First-principles data

When cubic double perovskite Sr$_2$ZnMoO$_6$ is calculated with r2SCAN (remark: has imaginary modes), the clamped-ion dielectric permittivity ε(∞) is 4.78, the refractive index is 2.19, the Δn is 0.000, the reflectance in the transparent region below the gap is 0.139, the electronic polarizability α$_e$ is 16.6 Å³ per formula unit and the highest polar LO phonon frequency is 773 cm⁻¹.

When Mn$_2$Hf$_3$S$_8$ (C2/m, #12) is calculated with r2SCAN and PBEsol+U, the clamped-ion dielectric permittivity ε(∞) is 9.04, the ionic permittivity is 15.3, the refractive index is 3.01, the Δn is 0.323, the reflectance in the transparent region below the gap is 0.251 and the electronic polarizability α$_e$ is 48.5 Å³ per formula unit.

When MnNbF$_6$ (Fm$\bar{3}$m, #225) is calculated with HSE06, the clamped-ion dielectric permittivity ε(∞) is 2.10, the refractive index is 1.45, the Δn is 0.000, the reflectance in the transparent region below the gap is 0.034 and the electronic polarizability α$_e$ is 8.80 Å³ per formula unit.

When Ba$_3$BiO$_3$Cl$_3$ (Pnma, #62) is calculated with HSE06, the clamped-ion dielectric permittivity ε(∞) is 3.24, the refractive index is 1.80, the Δn is 0.039, the reflectance in the transparent region below the gap is 0.082 and the electronic polarizability α$_e$ is 25.7 Å³ per formula unit.

When MgTiN$_2$ (R$\bar{3}$m, #166) is calculated with r2SCAN (remark: has imaginary modes), the clamped-ion dielectric permittivity ε(∞) is 9.98, the refractive index is 3.16, the Δn is 0.792, the reflectance in the transparent region below the gap is 0.270, the electronic polarizability α$_e$ is 6.99 Å³ per formula unit and the highest polar LO phonon frequency is 710 cm⁻¹.

We ran HSE06 on AuV$_2$O$_6$ (P$\bar{1}$, #2) and found that its clamped-ion dielectric permittivity ε(∞) is 5.79, its refractive index is 2.41, its Δn is 0.650, its reflectance in the transparent region below the gap is 0.170 and its electronic polarizability α$_e$ is 18.0 Å³ per formula unit.

When AgCrGeSe$_3$ (Cmcm, #63) is calculated with r2SCAN and PBEsol+U (remark: has imaginary modes), the clamped-ion dielectric permittivity ε(∞) is 17.6, the refractive index is 4.20, the Δn is 0.616, the reflectance in the transparent region below the gap is 0.379, the electronic polarizability α$_e$ is 26.7 Å³ per formula unit and the highest polar LO phonon frequency is 286 cm⁻¹.

We ran HSE06 on Bi$_{14}$MoO$_{24}$ (P1, #1) and found that its clamped-ion dielectric permittivity ε(∞) is 4.91, its refractive index is 2.22, its Δn is 0.021, its reflectance in the transparent region below the gap is 0.143 and its electronic polarizability α$_e$ is 89.9 Å³ per formula unit.